First-principles data

| Compound | Method | Remark | Activation energy from the adsorbed reactant [eV] | Transition-state level on the energy profile, with the gas-phase reactant as zero [eV] |
|---|---|---|---|---|
| CH3C(CH2)CH3* dissociation to CH3CCH3* + CH2* on Si-terminated WSi2(112) (tetragonal phase) | rev-vdW-DF2 | this method missed its lab check | 1.58 | 0.33 |